Experiment gives MgS (Fm-3m) a static permittivity of 11 (rock salt). We ran AM05 on rock-salt MgS [Fm-3m, No. 225] and found that its ε(0) is 14.8.
When HfS4Sn [P-3m1, No. 164] (under 0.5 GPa pressure) is calculated with PBE0, the computed band-gap energy is 2.37 eV.